We ran r²SCAN+rVV10 on C<sub>14</sub>H<sub>14</sub>B<sub>2</sub>N<sub>2</sub>O<sub>12</sub>Pt in P-1 and found that its DOS effective mass m<sub>d</sub>* of the conduction band is 6.5 m_0, its effective DOS N<sub>c</sub> (T = 300 K) is 4.1e+20 cm⁻³, its gap to the next-higher conduction band is 0.01 eV, its effective hole mass is 1.8 m_0, its hole DOS mass m<sub>dh</sub> is 5.0 m_0 and its hole effective density of states (Nv) at 300 K is 2.8e+20 cm⁻³.
When LiPmSe2 in R-3m is calculated with r2SCAN, the DOS effective mass m<sub>d</sub>* of the conduction band is 1.1 m_0, the effective DOS N<sub>c</sub> (T = 300 K) is 3e+19 cm⁻³, the gap to the next-higher conduction band is 2.64 eV, the effective hole mass is 0.74 m_0, the hole DOS mass m<sub>dh</sub> is 1.5 m_0 and the hole effective density of states (Nv) at 300 K is 4.7e+19 cm⁻³.
We ran r²SCAN+rVV10 on C<sub>10</sub>H<sub>8</sub>O<sub>4</sub> in P-1 and found that its DOS effective mass m<sub>d</sub>* of the conduction band is 2.3 m_0, its effective DOS N<sub>c</sub> (T = 300 K) is 9e+19 cm⁻³, its gap to the next-higher conduction band is 0.51 eV, its effective hole mass is 4.4 m_0, its hole DOS mass m<sub>dh</sub> is 5.7 m_0 and its hole effective density of states (Nv) at 300 K is 3.5e+20 cm⁻³.
We ran r2SCAN on ScHS in P-6m2 and found that its DOS effective mass m<sub>d</sub>* of the conduction band is 1.7 m_0, its effective DOS N<sub>c</sub> (T = 300 K) is 5.5e+19 cm⁻³, its gap to the next-higher conduction band is 0.00 eV, its effective hole mass is 0.17 m_0, its hole DOS mass m<sub>dh</sub> is 0.23 m_0 and its hole effective density of states (Nv) at 300 K is 2.7e+18 cm⁻³.
We ran r²SCAN+rVV10 on C<sub>10</sub>H<sub>6</sub>Cl<sub>6</sub>CuN<sub>2</sub> in C2/c and found that its DOS effective mass m<sub>d</sub>* of the conduction band is 13 m_0, its effective DOS N<sub>c</sub> (T = 300 K) is 1.1e+21 cm⁻³, its spacing of the two lowest conduction bands in the spin channel of the CBM is 0.00 eV, its effective hole mass is 10 m_0, its hole DOS mass m<sub>dh</sub> is 7.5 m_0 and its hole effective density of states (Nv) at 300 K is 5.2e+20 cm⁻³.
We ran r²SCAN+rVV10 on Na<sub>3</sub>LuBr<sub>6</sub> in P-31c and found that its DOS effective mass m<sub>d</sub>* of the conduction band is 5.0 m_0, its effective DOS N<sub>c</sub> (T = 300 K) is 2.8e+20 cm⁻³, its gap to the next-higher conduction band is 0.00 eV, its effective hole mass is 4.5 m_0, its hole DOS mass m<sub>dh</sub> is 4.8 m_0 and its hole effective density of states (Nv) at 300 K is 2.6e+20 cm⁻³.
We ran r²SCAN+rVV10 on K<sub>3</sub>LaTb<sub>2</sub>Se<sub>6</sub> in C2/m and found that its DOS effective mass m<sub>d</sub>* of the conduction band is 1.4 m_0, its effective DOS N<sub>c</sub> (T = 300 K) is 4.1e+19 cm⁻³, its gap to the next-higher conduction band is 0.33 eV, its effective hole mass is 0.82 m_0, its hole DOS mass m<sub>dh</sub> is 1.5 m_0 and its hole effective density of states (Nv) at 300 K is 4.5e+19 cm⁻³.
We ran r²SCAN+rVV10 on Tl<sub>2</sub>TiCl<sub>5</sub>F in I4mm and found that its DOS effective mass m<sub>d</sub>* of the conduction band is 2.4 m_0, its effective DOS N<sub>c</sub> (T = 300 K) is 9.1e+19 cm⁻³, its gap to the next-higher conduction band is 0.33 eV, its effective hole mass is 0.71 m_0, its hole DOS mass m<sub>dh</sub> is 0.70 m_0 and its hole effective density of states (Nv) at 300 K is 1.5e+19 cm⁻³.
When Na<sub>4</sub>Au<sub>2</sub>SbP in Amm2 is calculated with r2SCAN, the DOS effective mass m<sub>d</sub>* of the conduction band is 0.36 m_0, the effective DOS N<sub>c</sub> (T = 300 K) is 5.5e+18 cm⁻³, the gap to the next-higher conduction band is 0.36 eV, the effective hole mass is 0.45 m_0, the hole DOS mass m<sub>dh</sub> is 0.83 m_0 and the hole effective density of states (Nv) at 300 K is 1.9e+19 cm⁻³.
When SrTi(PO<sub>4</sub>)<sub>2</sub> in C2/c is calculated with r2SCAN, the DOS effective mass m<sub>d</sub>* of the conduction band is 8.6 m_0, the effective DOS N<sub>c</sub> (T = 300 K) is 6.3e+20 cm⁻³, the gap to the next-higher conduction band is 0.00 eV, the effective hole mass is 4.1 m_0, the hole DOS mass m<sub>dh</sub> is 7.7 m_0 and the hole effective density of states (Nv) at 300 K is 5.3e+20 cm⁻³.
We ran r²SCAN+rVV10 on CaCdSbI in R-3m and found that its DOS effective mass m<sub>d</sub>* of the conduction band is 0.39 m_0, its effective DOS N<sub>c</sub> (T = 300 K) is 6.2e+18 cm⁻³, its gap to the next-higher conduction band is 0.92 eV, its effective hole mass is 0.66 m_0, its hole DOS mass m<sub>dh</sub> is 1.6 m_0 and its hole effective density of states (Nv) at 300 K is 5e+19 cm⁻³.
We ran r²SCAN+U+rVV10 on CoSb<sub>2</sub>F<sub>8</sub> in C2/m and found that its DOS effective mass m<sub>d</sub>* of the conduction band is 2.3 m_0, its effective DOS N<sub>c</sub> (T = 300 K) is 8.9e+19 cm⁻³, its spacing of the two lowest conduction bands in the spin channel of the CBM is 0.08 eV, its energy separation to the opposite-spin conduction band minimum is 0.15 eV, its effective hole mass is 5.9 m_0 and its hole DOS mass m<sub>dh</sub> is 5.5 m_0.